Simulation summary

At the DFT-LDA level, tetragonal WCu2Al (P4/mmm, No. 123) shows a formation energy of 0.02 eV/atom.

According to HSE06 hybrid DFT, Cd2HgZnTe4 (P-4m2) has a calculated smallest direct gap of 1.162 eV.

At the HSE06 hybrid DFT level, orthorhombic HfPtGa2 (Cmcm, No. 63) shows a calculated band gap of 0.00 eV.

According to HSEsol, CuBC4N4 (P-43m) (-3% uniaxial strain along [001]) (remark: without LO-TO splitting) has a highest zone-center phonon frequency of 2380 cm-1.

At the HSE06 hybrid DFT level, monoclinic Mg8SeSTe6 (Pm, No. 6) shows a shortest distance from Se to its first shell of neighbours of 2.584 Å and a longest distance from Se to its first shell of neighbours of 2.586 Å.

At the DFT (PBEsol) level, orthorhombic ordered Ta0.5Nb0.5N (Pmm2, No. 25) (remark: doubtful: two programs disagree under PBEsol) shows a formation energy of -1.30 eV/atom.

At the PET-MAD-S 1.6 (machine-learned potential) level, rhombohedral ordered Sr1.75Ca0.25As (R3m, No. 160) shows a volume of 43.1 Å³/atom.

At the DFT-LDA level, monoclinic ordered In0.5Al0.5Te (C2/m, No. 12) shows a density of states within about 0.4 eV of the Fermi level of 0.318 states/eV per atom.

At the r2SCAN meta-GGA level, CsCaP (P4/nmm) (+1% biaxial strain in the (001) plane) shows a calculated band gap of 1.86 eV.

According to rVV10, rhombohedral CaAgSCl (R-3m, No. 166) (in the unit cell of CaAgSeCl) has a calculated smallest direct gap of 1.613 eV.

According to LAK, hexagonal Ra2SrBr6 (P-62m, No. 189) (remark: doubtful: it includes the strain energy of another functional's geometry) has a formation energy of -2.62 eV/atom.

According to DFT (PBEsol), orthorhombic CdMg2STe2 (C222, No. 21) has a volume of 26.4 Å³/atom.